cubic NbV₂In (#225) by r2SCAN => magnetic moment 0.00 μB per atom
Ca2CdS3 (P-3m1) by r2SCAN+rVV10 => magnetic moment 0.00 μB per atom
YAlC4 (I41/amd) by r2SCAN => magnetic moment 0.00 μB per atom
BeTe (F-43m) by r2SCAN => magnetic moment 0.00 μB per atom
orthorhombic Re₄Os₂BeB₂ (#60) by r2SCAN => magnetic moment 0.00 μB per atom
K2CaY2Se5 (R3m) by r2SCAN+rVV10 => magnetic moment 0.00 μB per atom
tetragonal URh₂B₂C (#139) by r2SCAN (remark: the magnetic order is undecided) => magnetic moment 0.00 μB per atom
rhombohedral Ag₇O₈(O₂) (#166) by r2SCAN => magnetic moment 0.10 μB per atom
monoclinic CuAlGe₂N₄ (#7) by r2SCAN => magnetic moment 0.00 μB per atom
BaNpN2 (P63/mmc) by r2SCAN (remark: the magnetic order is undecided) => magnetic moment 0.75 μB per atom
tetragonal Tc₂Al (#139) by r2SCAN => magnetic moment 0.00 μB per atom
monoclinic Sr₂NiIrO₆ (#12) by PBE+U => magnetic moment 0.00 μB per atom